First-principles data

HISS predicts that a freestanding sheet of CuC4N2H4Cl2 (C2/m) (thickness of 3 layers) has an electron affinity (EA) of 3.81 eV.
r²SCAN+rVV10 predicts that the (11-20) facet of Al4Ni2RhIr (R-3m) (slab thickness = 4.2 Å) has a surface formation energy of 2.10 J m⁻².
SOGGA predicts that a film, in (110) orientation, of AuPdLaCa (approximately 10 Å thick, with Cu on the outermost Au sites) has an average DOS within approximately ±0.2 eV of the Fermi level of 0.792 states/eV per atom.
r2SCAN meta-GGA predicts that a substitutional Li impurity at the Al site in cubic aluminium arsenide (1 in every 16 substituted) (remark: doubtful: the moment doesn't fit the electron count, so bands are partly filled on this k-mesh) has a total magnetization of the cell of 0.889 μB and a highest spin magnetic moment among all atomic sites of 0.067 μB.
DFT (PBEsol) gives As substituting for Si (site 2 of 3) in La2TiIr3Si4 (C222) (1 in 12) an average DOS within approximately ±0.4 eV of the Fermi level of 0.630 states/eV per atom.
DFT (PBEsol) gives the (10-10) facet of PbCa2Br6 (P-31m) (slab thickness = 12.6 Å) a surface formation energy of 0.33 J m⁻².
r2SCAN meta-GGA gives Pt substituting for In in YInO3 (P63cm) (1 in 6) a total magnetization of the cell of 1 μB and a highest spin magnetic moment among all atomic sites of 0.440 μB.
HSE06 hybrid DFT predicts that a substitutional S impurity at the O site (site 3 of 3) in calciotantite (Ta4CaO11) (1 in every 22 substituted) has an a-axis lattice constant of 6.214 angstrom, a c lattice constant of 12.42 angstrom, an average distance from the impurity site to the 2 nearest atoms of 2.446 angstrom and a volume change per atom of 2.014 %.
DFT (PBEsol) predicts that the (11-20) surface of Co3PtCu3 (R3m) (5.1 Å film) has a work function of 4.66 eV.
DFT-LDA gives a neutral Mg-on-Zn antisite in ordered Mg0.25Cd0.25Zn0.5O (I-42m) (supercell of 32 atoms) a calculated largest gap near E_F of 1.103 eV and a calculated energy gap between occupied and unoccupied states of 1.103 eV.
vdW-DF3-opt2 gives a freestanding sheet of ScSbSe2Te (remark: doubtful) an electron affinity (EA) of 4.09 eV.
r2SCAN meta-GGA gives the (010) surface of CaYIr2Ga (Imm2) (8.6 Å film) an average nearest-neighbor distance of 2.620 angstrom, a slab thickness between the outermost nuclei of 7.954 angstrom and a shortest nearest-neighbor distance of 2.412 angstrom.